First-principles data

Formula  Case  Functional  Remark  log10 of the reverse-reaction rate per second with zero-point vibrational energy correction, 125 °C  log10 of the reverse-reaction rate per second with zero-point vibrational energy correction, 400 °C
a Si dangling bond (backed by two O and one Ge) near the interface of SiO2 on Ge(001)  1.1 Å into the amorphous SiO2 from interface 2, total charge 0, reaction: Si• + H2 → Si-H + H  r2SCAN+rVV10 + transition-state theory with a kT/h prefactor  one path at one site in one model; the bonds that change differ from those named; the released atom ends up bonded, not free; an end point may not be fully relaxed; the same calculation in HSE06 missed its lab check  -1.9  4.4